Computed values

gas-phase reaction AlH2(CH3) → AlH + CH4 / r2SCAN-D4//PBE0-D3(BJ) (remark: the same calculation in ωB97M-V missed its lab check on main-group barriers) / activation enthalpy at 298 K (one step): 286.0 kJ mol⁻¹
gas-phase reaction SbBr3 + NH3 → SbBr2(NH2) + HBr / CCSD(T)//ωB97M-V (remark: not checked against measurements; the saddle lies below the separated products; the barrier from the reactants' complex may be much higher) / ΔH‡ (298 K), one step, relative to separated reactants: 51.9 kJ mol⁻¹
gas-phase ligand exchange between Al(CH3)2Cl and Si2H6 to form AlH(CH3)2 and SiH3SiH2Cl / PW6B95-D3(BJ)//ωB97X-D3(BJ) (remark: not checked against measurements; the saddle lies below the separated products) / enthalpy of activation at 298 K (singlet pathway, from separated reactants): 68.1 kJ mol⁻¹
gas-phase reaction Si(CH3)3(N(CH3)2) + SiH(OSiH3)3 → Si(CH3)3(Si(OSiH3)3) + HN(CH3)2, second reactant: a molecular model of a hydride; surface modeled: silica / PBE0-D3(BJ)//ωB97X-D3(BJ) (remark: not checked against measurements) / enthalpy of activation at 298 K (singlet pathway, from separated reactants): 170.8 kJ mol⁻¹
gas-phase reaction AlMe2(OiPr) → AlMe2(OH) + propene / r2SCAN-D4//PBE0-D3(BJ) (remark: not checked against measurements) / enthalpy of activation at 298 K (one step): 242.8 kJ mol⁻¹
vapor-phase abstraction reaction of Al(CH3)2Cl with hydrogen atoms producing Al(CH2)(CH3)Cl and H2 / r2SCAN-D4//ωB97X-D3(BJ) (remark: the same calculation in ωB97M-V missed its lab check on activation energies) / enthalpy of activation at 298 K (doublet pathway, from separated reactants): 2.8 kJ mol⁻¹
the gas-phase reaction ZnMe(tBu) → ZnHMe + Me2C=CH2 / CCSD(T)//PBE0-D3(BJ) (remark: not checked against measurements) / enthalpy of activation at 298 K (one step): 195.8 kJ mol⁻¹
gas-phase reaction AlH3(NMe3) + HF → AlH2F(NMe3) + H2 / CCSD(T)//PBE0-D3(BJ) (remark: not checked against measurements; the reactants first form a complex; the barrier from the reactants' complex may be much higher) / ΔH‡ (298 K), one step, relative to separated reactants: 3.2 kJ mol⁻¹
gas-phase reaction ZrMe4 + H2S → ZrMe3(SH) + CH4 / r2SCAN-D4//PBE0-D3(BJ) (remark: not checked against measurements; the barrier from the reactants' complex may be much higher) / ΔH‡ (298 K), one step, relative to separated reactants: 6.4 kJ mol⁻¹
gas-phase reaction GaH2Et → GaH3 + C2H4 / r2SCAN-D4//PBE0-D3(BJ) (remark: the same calculation in ωB97M-V missed its lab check; the saddle lies below the separated products) / enthalpy of activation at 298 K (one step): 116.6 kJ mol⁻¹
protonolysis reaction TiBr4 + (CH3)2NNH2 → Ti(CH3N(CH3)NH)Br3 + HBr in the gas phase / r2SCAN-D4//ωB97X-D3(BJ) (remark: the same calculation in ωB97M-V missed its lab check on activation energies; the saddle lies below the separated products) / enthalpy of activation at 298 K (singlet pathway, from separated reactants): -4.1 kJ mol⁻¹
gas-phase reaction BiPh3 + NH3 → BiPh2(NH2) + C6H6 / PBE0-D3(BJ) (remark: not checked against measurements; the barrier from the reactants' complex may be much higher) / ΔH‡ (298 K), one step, relative to separated reactants: 148.9 kJ mol⁻¹ / activation entropy at 298 K and 1 bar for a single step, relative to separated reactants: -139 J/(mol K)